1. U2SbN2 (space group I4/mmm), (100) surface, 7.6 Å film: r²SCAN (remark: doubtful: it includes the strain energy of another functional's geometry) surface energy 1.62 J/m²
2. orthorhombic Sc2S3 (space group Fddd, no. 70), Pt_{Sc} (site 1 of 2), 1 in 16: LDA (remark: doubtful: the result may owe much to the strain of another method's geometry) net spin moment of the cell 0.929 μB, largest spin moment on one atom 0.315 μB
3. (11-20)-oriented rhombohedral ordered Cd0.75Hg0.25S0.5Se0.5 surface (space group R3m, no. 160), 10.5 Å film: HSE06 ionization potential 6.25 eV
4. monoclinic Y4SbAsSe2 (space group P2/m, no. 10), Ge_{Sb}, 1 in 4: MS0 (remark: doubtful: it includes the strain energy of another functional's geometry) substitution energy -0.13 eV
5. hexagonal Mg14CrGa (space group P-6m2, no. 187), neutral V_{Mg} (next to 12 Mg), 32-atom cell, from the pure elements: r²SCAN (remark: doubtful: it includes the strain energy of another functional's geometry) defect formation energy 0.90 eV
6. (11-20)-oriented trigonal LaHfSbO6 surface (space group P312, no. 149), 5.4 Å film: HSE06 electron affinity 3.46 eV
7. (11-20)-oriented hexagonal LaHg2 surface (space group P6/mmm, no. 191), 12.5 Å film: rev-vdW-DF2 (remark: doubtful: it includes the strain energy of another functional's geometry) surface energy 0.95 J/m²
8. In2SbSe (space group P4/mmm), (110) surface, 11.9 Å film: LDA (remark: doubtful) density of states within about 0.2 eV of the Fermi level 0.335 states/eV per atom
9. Ga3AlAs2Sb2 (space group Cm): SevenNet-l3i5 (machine-learned potential) energy of formation -0.23 eV per atom
10. rhombohedral Ta7Ni6 (space group R-3m, no. 166): HSE06 density of states within about 0.4 eV of the Fermi level 0.624 states/eV per atom
11. rhombohedral SrMg2Pt (space group R3m, no. 160), Au_{Pt}, 1 in 8: HSE06 substitution energy 0.76 eV
12. BaH2TeO2F4 (space group Pmn21): PBEsol+D3(BJ) (remark: doubtful: it includes the strain energy of another functional's geometry) energy of formation -2.20 eV per atom
13. tetragonal Ti2TaGe2 (space group P4/mbm, no. 127): PBEsol elastic constant C33 230.7 GPa, elastic constant C44 115.7 GPa, Poisson's ratio (Hill average) 0.241, longitudinal speed of sound in a polycrystal 5.835 km/s, transverse speed of sound in a polycrystal 3.410 km/s, elastic Debye temperature 449.7 K
14. (0 0 1)-oriented orthorhombic Rh6Zn5B surface (space group Immm, no. 71), 6.1 Å film: HSE06 calculated band gap 0.00 eV
15. monoclinic In3Al3P5Sb (space group Pm, no. 6), Fe_{Al} (site 3 of 3), 1 in 6: LDA (remark: doubtful: the moment doesn't fit the electron count, so bands are partly filled on this k-mesh) net spin moment of the cell 4.168 μB, largest spin moment on one atom 2.979 μB
16. monoclinic TlHF2 (space group C2/m, no. 12): r²SCAN mean electron mass 0.58 electron masses
17. (0 1 0)-oriented orthorhombic Lu2Te3 surface (space group Fddd, no. 70), 11.9 Å film: r²SCAN electron affinity 4.06 eV
18. MgScHf, film with its surfaces parallel to the (100) planes, about 8 Å thick, with Ag for the outermost Mg: LDA density of states within about 0.2 eV of the Fermi level 1.344 states/eV per atom
19. tetragonal Ca2Ru2BC (space group P4mm, no. 99): HSE06 (remark: doubtful) Poisson's ratio (Hill average) 0.225
20. Hf6Zn7 (space group R-3m): vdW-DF3-opt2 density of states within about 0.4 eV of the Fermi level 0.850 states/eV per atom
21. (1 0 0)-oriented D023 ZrAl3 surface, 8.0 Å film: PBEsol work function 4.32 eV [measured: ZrAl3 (phase not stated): work function = 3.31 eV (1400 K, approximate)]
22. Ta2AlO6 (space group P42/mnm), (100) surface, 4.6 Å film: HSE06 (remark: doubtful) work function 3.88 eV
23. NiAsS (space group P213), neutral S-on-As antisite, 24-atom cell: HSE06 density of states within about 0.4 eV of the Fermi level 0.407 states/eV per atom
24. Ca2La2Ru (space group P4/mmm), neutral C interstitial, 30-atom cell, from the pure elements: PBEsol defect formation energy -0.12 eV